First-principles data

SiO$_2$ on Si$_{0.75}$Ge$_{0.25}$(110) pseudomorphic to Si, Si dangling bond (backed by three Si, a centre of the Pb family) near the interface, 0.9 Å into the Si0.75Ge0.25 from interface 1, total charge +1, reaction: Si-H + H in a bond of the channel → bare Si + H2 by DFT (r2SCAN) (remark: one path at one site in one model; only H's modes are counted; the same calculation in HSE06 missed its lab check) → zero-point correction to the forward barrier (with hydrogen) -0.073 eV, zero-point correction to the forward barrier (with deuterium) -0.052 eV, zero-point correction to the reverse barrier (with hydrogen) -0.015 eV, zero-point correction to the reverse barrier (with deuterium) -0.010 eV, zero-point correction to the reaction energy (with hydrogen) -0.058 eV, zero-point correction to the reaction energy (with deuterium) -0.041 eV
oxygen vacancy near the a-HfO$_2$/a-InGa$_3$Zn$_2$O$_8$ interface, 1.7 Å into the amorphous InGa3Zn2O8 from interface 2, total charge +1, reaction: H in the O vacancy → the vacancy + H on a nearby anion by DFT (r2SCAN) (remark: one path at one site in one model; only H's modes are counted; not checked against measurements) → zero-point correction to the forward barrier (with hydrogen) -0.057 eV, zero-point correction to the forward barrier (with deuterium) -0.040 eV, zero-point correction to the reverse barrier (with hydrogen) -0.183 eV, zero-point correction to the reverse barrier (with deuterium) -0.129 eV, zero-point correction to the reaction energy (with hydrogen) 0.126 eV, zero-point correction to the reaction energy (with deuterium) 0.089 eV
oxygen atom at a regular site near the amorphous SiO$_2$/amorphous InGaZnO$_4$ interface, 1.6 Å into the amorphous SiO2 from interface 1, total charge +1, reaction: O-H → H on another O, sought towards the channel's middle by DFT (r2SCAN) (remark: one path at one site in one model; only H's modes are counted, with one too many at the saddle; not checked against measurements) → zero-point correction to the forward barrier (with hydrogen) -0.118 eV, zero-point correction to the forward barrier (with deuterium) -0.083 eV, zero-point correction to the reverse barrier (with hydrogen) -0.125 eV, zero-point correction to the reverse barrier (with deuterium) -0.089 eV, zero-point correction to the reaction energy (with hydrogen) 0.007 eV, zero-point correction to the reaction energy (with deuterium) 0.005 eV
a C dangling bond (backed by three Si) near the interface of SiO2 on the polar faces of 4H-SiC (model 4), 0.8 Å into the 4H-SiC from interface 2, the C face, (000-1), of 4H-SiC against SiO2, total charge 0, reaction: C• + H2 → C-H + H by DFT (r2SCAN) (remark: one path at one site in one model; the products have a lower arrangement; only H's modes are counted; the same calculation in HSE06 missed its lab check) → zero-point correction to the forward barrier (with hydrogen) -0.131 eV, zero-point correction to the forward barrier (with deuterium) -0.093 eV, zero-point correction to the reverse barrier (with hydrogen) -0.088 eV, zero-point correction to the reverse barrier (with deuterium) -0.062 eV, zero-point correction to the reaction energy (with hydrogen) -0.043 eV, zero-point correction to the reaction energy (with deuterium) -0.031 eV
Si•(O₂Si) dangling bond near the Si(111)/SiO$_2$ boundary, 1.4 Å into the amorphous SiO2 from interface 1, total charge +1, reaction: Si-H + H on an anion → bare Si + H2 by DFT (r2SCAN) (remark: one path at one site in one model; the reactants have a lower arrangement; only H's modes are counted; the same calculation in HSE06 missed its lab check) → zero-point correction to the forward barrier (with hydrogen) -0.176 eV, zero-point correction to the forward barrier (with deuterium) -0.125 eV, zero-point correction to the reverse barrier (with hydrogen) -0.029 eV, zero-point correction to the reverse barrier (with deuterium) -0.021 eV, zero-point correction to the reaction energy (with hydrogen) -0.147 eV, zero-point correction to the reaction energy (with deuterium) -0.104 eV
trivalent silicon defect bonded to three Si atoms near the interface of HfO$_2$/SiO$_2$ on Si(001), 0.6 Å into the Si from interface 4, the lower (001) face of Si against SiO2, total charge 0, reaction: Si• + H2 → Si-H + H by DFT (r2SCAN) (remark: one path at one site in one model; the released atom ends up bonded, not free; an end point may not be fully relaxed; more than one step, with one saddle converged; the path dips below its end; only H's modes are counted; the same calculation in HSE06 missed its lab check) → zero-point correction to the forward barrier (with hydrogen) -0.153 eV, zero-point correction to the forward barrier (with deuterium) -0.108 eV, zero-point correction to the reverse barrier (with hydrogen) -0.152 eV, zero-point correction to the reverse barrier (with deuterium) -0.107 eV, zero-point correction to the reaction energy (with hydrogen) -0.001 eV, zero-point correction to the reaction energy (with deuterium) -0.001 eV
oxygen atom at a regular site near the amorphous Al$_2$O$_3$/amorphous InGa$_3$Zn$_2$O$_8$ interface, 1.9 Å into the amorphous Al2O3 from interface 2, total charge +1, reaction: O-H → H on another O, sought towards the channel's middle by DFT (r2SCAN) (remark: one path at one site in one model; only H's modes are counted; not checked against measurements) → zero-point correction to the forward barrier (with hydrogen) -0.140 eV, zero-point correction to the forward barrier (with deuterium) -0.099 eV, zero-point correction to the reverse barrier (with hydrogen) -0.150 eV, zero-point correction to the reverse barrier (with deuterium) -0.106 eV, zero-point correction to the reaction energy (with hydrogen) 0.010 eV, zero-point correction to the reaction energy (with deuterium) 0.007 eV
oxygen atom at a regular site near the amorphous HfO$_2$/amorphous InGaZnO$_4$ interface, 2.0 Å into the amorphous InGaZnO4 from interface 2, total charge +1, reaction: O-H → H on another O, sought towards the channel's middle by DFT (r2SCAN) (remark: one path at one site in one model; may include a change elsewhere in the stack; more than one step, with one saddle converged; only H's modes are counted; not checked against measurements) → zero-point correction to the forward barrier (with hydrogen) -0.105 eV, zero-point correction to the forward barrier (with deuterium) -0.075 eV, zero-point correction to the reverse barrier (with hydrogen) -0.139 eV, zero-point correction to the reverse barrier (with deuterium) -0.099 eV, zero-point correction to the reaction energy (with hydrogen) 0.034 eV, zero-point correction to the reaction energy (with deuterium) 0.024 eV